Computed values

compound  space group  case  experiment  theory  result
ordered Hg0.375Cd0.625S0.625Se0.375  P3m1  -  -  Stillinger-Weber (force field)  lowest optical-branch frequency at the BZ center (negative for an imaginary mode) 24.64 cm-1
ordered HgBr1.5I0.5  Cm  at 0.5 GPa  -  rVV10  average volume per atom 32.7 Å³/atom
Ag2CuTaTe4  P-42m  -  -  DFT-HSE06  computed VBM–CBM gap 1.89 eV
Li2O  P42/mnm  +2% biaxial strain in the (001) plane  -  DFT-PBEsol  lowest optical-branch frequency at the BZ center (negative for an imaginary mode) 157.9 cm-1; in-plane (⊥ c) lattice thermal conductivity at 300 K 14.71 W/mK; κL along the c axis at 300 K 26.77 W/mK
bismuth(III) selenide  P-42_1c  -  Bi2Se3 (tetradymite, R-3m): band gap = 0.27 eV (298 K)  DD-r2SCANH  computed VBM–CBM gap 1.47 eV
tin sesquiselenide  R-3m  -  -  mBEEF  computed VBM–CBM gap 0.00 eV
VFe2Cu  I-4m2  on the lattice of VCuPd2  -  PBEsol+DMFT  maximum dynamically screened moment of a d shell in the paramagnetic state 2.023 μ_B; largest instantaneous d-shell magnetic moment 2.484 μ_B
Ta2Nb2CN  Imm2  -  -  DFT-r2SCAN  average volume per atom 13.8 Å³/atom